DFT results

Calculations on a (1 1 0)-oriented surface of La₂RuPd (Fm3̄m, cubic) (7.5 Å thick) with mBEEF yield an average DOS within approximately ±0.2 eV of the Fermi level of 0.768 states/eV per atom.
With DFT-r2SCAN, we obtain for the (11-20) surface of Ni2SnSb (P-6m2) (3.9 Å film) (remark: doubtful) an average DOS within approximately ±0.2 eV of the Fermi level of 0.448 states/eV per atom.
Calculations on a (112̄0)-oriented surface of HfZrO (P3m1, trigonal) (8.1 Å thick) with DFT-r2SCAN yield an average DOS within approximately ±0.2 eV of the Fermi level of 0.537 states/eV per atom.
Calculations on a (101̄0)-oriented surface of Y₃ZnGa₃Ge₂ (P6̄2m, hexagonal) (6.1 Å thick) with DFT-HSE06 yield an average DOS within approximately ±0.2 eV of the Fermi level of 0.244 states/eV per atom.
Calculations on the (10-10) surface of Nb2CoAl3 (P63/mmc) (13.3 Å film) with DFT-HSE06 yield an average DOS within approximately ±0.2 eV of the Fermi level of 0.392 states/eV per atom.
With DFT-HSE06, we obtain for a (112̄0)-oriented surface of TaWN₂ (P3m1, trigonal) (4.5 Å thick) (remark: doubtful: the cells may differ in a second way, such as a distortion that only some of them made, so their differences needn't come from the stated change) an average DOS within approximately ±0.2 eV of the Fermi level of 0.185 states/eV per atom.
Calculations on a (1 1 0)-oriented surface of Ta₂NbRu₂Cu (P4mm, tetragonal) (4.3 Å thick) with DFT-r2SCAN yield an average DOS within approximately ±0.2 eV of the Fermi level of 0.961 states/eV per atom.
With optB86b-vdW, we obtain for a (1 0 1)-oriented surface of YAuBi₂ (P4/nmm, tetragonal) (8.3 Å thick) an average DOS within approximately ±0.2 eV of the Fermi level of 0.499 states/eV per atom.
With DFT-r2SCAN, we obtain for a (0001)-oriented surface of IrPt₃Sb₈ (R3̄, rhombohedral) (11.2 Å thick) (remark: doubtful) an average DOS within approximately ±0.2 eV of the Fermi level of 0.439 states/eV per atom.
Calculations on a (110)-cut slab of YScIrZn (approx. thickness 10 Å, Zr instead of the outermost Sc) with BEEF-vdW yield an average DOS within approximately ±0.2 eV of the Fermi level of 0.738 states/eV per atom.
With MS0, we obtain for a (1 0 1)-oriented surface of Ca₃Ag₂ (P4/mbm, tetragonal) (11.4 Å thick) an average DOS within approximately ±0.2 eV of the Fermi level of 0.662 states/eV per atom.
Calculations on the (001) surface of VAl12 (Im-3) (11.3 Å film) with DFT-HSE06 (remark: doubtful: the cells may be in different spin or electronic states, so their differences needn't come from the stated change) yield an average DOS within approximately ±0.2 eV of the Fermi level of 0.363 states/eV per atom.